Simulation summary

* MoAg in Cmmm, -1% biaxial strain in the (100) plane: DFT-PBE density ρ 10.32 g/cm^3, ⟨dNN⟩ 2.665 Å, shortest Ag–X distance (X in the first shell) 2.665 Å
* scandium gold manganese oxide ScAu2MnO4 in No. 164: DFT-PBE density ρ 8.574 g/cm^3, ⟨dNN⟩ 2.070 Å, lattice constant a 3.196 Å, c-axis lattice parameter 12.21 Å, mean bond length between the Mn site and its 6 nearest neighbours 2.071 Å
* ReSn3S6Se2 in No. 156: PBE+D3(BJ) density ρ 5.822 g/cm^3, ⟨dNN⟩ 2.581 Å, lattice constant a 3.527 Å, c-axis lattice parameter 23.63 Å, mean bond length between the Sn site and its 6 nearest neighbours 2.622 Å
* C49 TiGe2: DFT (r2SCAN) density ρ 6.651 g/cm^3, ⟨dNN⟩ 2.603 Å, lattice constant a 3.656 Å, lattice constant b 14.35 Å, c-axis lattice parameter 3.677 Å, closest interatomic contact involving titanium 2.671 Å [measured: TiGe2 (TiSi2 type, Fddd): density 6.69 g/cm³ (X-ray)]
* strontium lead fluoride SrPbF4 in No. 129: r2SCAN+D3(BJ) density ρ 6.454 g/cm^3, ⟨dNN⟩ 2.324 Å
* cesium strontium fluoride CsSrF3 in No. 167: DFT-PBEsol density ρ 4.394 g/cm^3, ⟨dNN⟩ 2.507 Å, lattice constant a 6.700 Å, c-axis lattice parameter 16.19 Å, mean bond length between the Sr site and its 6 nearest neighbours 2.385 Å
* nickel cobalt sulfide NiCoS2 in No. 164: DFT-PBEsol density ρ 6.105 g/cm^3, ⟨dNN⟩ 2.296 Å, lattice constant a 3.360 Å, c-axis lattice parameter 5.057 Å, mean bond length between the Co site and its 8 nearest neighbours 2.339 Å
* HfSi2C3 in No. 156: DFT (r2SCAN) density ρ 6.171 g/cm^3, ⟨dNN⟩ 1.928 Å, lattice constant a 3.229 Å, c-axis lattice parameter 16.14 Å, mean bond length between the Hf site and its 4 nearest neighbours 2.109 Å
* ScTaO4 in P-4m2: DFT-PBEsol density ρ 7.697 g/cm^3, ⟨dNN⟩ 2.015 Å, lattice constant a 3.486 Å
* β-quartz GeO2 in P6222: DFT-PBEsol density ρ 3.526 g/cm^3, lattice constant a 5.381 Å [measured: GeO2 (phase not stated): density 4.228 g/cm³ (298 K)]
* GeSb2Te4 in No. 119: DFT-PBEsol density ρ 6.431 g/cm^3, ⟨dNN⟩ 2.961 Å, lattice constant a 6.003 Å, c-axis lattice parameter 11.85 Å, mean distance between the Te site and its first-shell neighbors 2.997 Å [measured: GeSb2Te4 (stable, layered, R-3m): density 6.467 g/cm³ (calculated from lattice parameters)]
* lanthanum scandium aluminum oxide LaSc2AlO6 in No. 31: DFT (r2SCAN) density ρ 4.860 g/cm^3, ⟨dNN⟩ 1.951 Å, lattice constant a 8.209 Å, lattice constant b 5.420 Å, c-axis lattice parameter 5.403 Å, mean bond length between the Sc site and its 6 nearest neighbours 2.134 Å
* ZrSiO4 in F-43m, -1% biaxial strain in the (110) plane: DFT-PBEsol density ρ 2.188 g/cm^3, ⟨dNN⟩ 1.676 Å, shortest Zr–X distance (X in the first shell) 1.932 Å, distance from zirconium to the furthest atom in its first coordination sphere 1.944 Å, (110) out-of-plane strain 1.334 % [measured: unstrained ZrSiO4 (zircon (high), I41/amd): density 4.68 g/cm³]
* TiCrCP in No. 6: DFT-PBEsol density ρ 5.279 g/cm^3, ⟨dNN⟩ 2.098 Å, lattice constant a 5.209 Å, lattice constant b 2.997 Å, c-axis lattice parameter 6.015 Å, β (conventional cell) 106.8 deg
* SrAl2SnO6 in P4/mmm: DFT-PBEsol density ρ 5.766 g/cm^3, ⟨dNN⟩ 1.993 Å, lattice constant a 3.738 Å, c-axis lattice parameter 7.342 Å, mean bond length between the Sn site and its 12 nearest neighbours 2.546 Å
* galena (PbS), under uniaxial strain of +0.8% in the [001] direction: DFT (r2SCAN) density ρ 7.432 g/cm^3, ⟨dNN⟩ 2.981 Å, shortest Pb–X distance (X in the first shell) 2.981 Å, distance from lead to the furthest atom in its first coordination sphere 3.008 Å, mean ε_trans -0.088 % [measured: unstrained PbS (galena, Fm-3m): density 7.6 g/cm³]